Computed values

low-density non-crystalline InGaZnO4 (mass density 5.24 g/cm³), O atom (bonded to 1 In, 1 Ga and 1 Zn; 3.90 Å from the defect) at interstitial H (charge +1; as a hydroxyl; nearest metals Ga at 2.4 Å, Zn at 2.5 Å, In at 2.9 Å, Zn at 2.9 Å and Zn at 3.0 Å) by DFT-r2SCAN (remark: not checked against measurements; a learned potential made the glass; includes a lasting rearrangement of the glass; without the cell's charged background, about 0.2 eV higher per unit of positive charge; with the core hole its sign may differ) → initial-state O 1s core-level shift (CLS) from the mean O binding energy in the defect-free film -0.36 eV, initial-state ΔBE(O 1s) vs. the same atom without the defect 0.34 eV